tetragonal Sr2Pt4Zn3Ge [P-4m2] | r2SCAN | mean Bader charge (Sr): 1.44 e | mean Bader charge (Pt): -1.09 e | mean Bader charge (Zn): 0.38 e | mean Bader charge (Ge): 0.32 e
tetragonal Ra2BrCl3 [P-4m2] | r²SCAN+rVV10 | mean Bader charge (Ra): 1.65 e | mean Bader charge (Br): -0.79 e | mean Bader charge (Cl): -0.84 e